According to hybrid DFT (HSE06), O3W [Pm-3m] (+1.5% shear strain between [110] and [001]) has a calculated minimum direct band gap of 2.777 eV, a strain energy of 0.748 meV per atom and a shear stress of 1.163 GPa. In the lab, unstrained O3W (P21/c) shows a smallest direct gap of 3.5 eV (direct optical gap, photoelectrochemical). At the DFT (r2SCAN) level, Cu4Hf3Ta [P4/mmm] shows an average DOS within approximately ±0.2 eV of the Fermi level of 1.149 states/eV per atom.